amorphous 1:3:6 indium-gallium-zinc oxide, Zn atom (bonded to 4 O; 3.00 Å from the defect) at interstitial H (charge -1; as a hydroxyl; nearest metals Zn at 2.5 Å, Zn at 2.5 Å, Zn at 2.6 Å, Zn at 2.8 Å and Zn at 3.0 Å) by DFT-r2SCAN (remark: such values missed their lab check; a learned potential made the glass; it may ionize in a larger cell; metals trap two of the electrons, and in HSE06 such forms are almost never as stable as charge +1) -> electric quadrupole interaction constant C_Q(⁶⁷Zn) -16.6 MHz, quadrupolar asymmetry parameter ηQ 0.70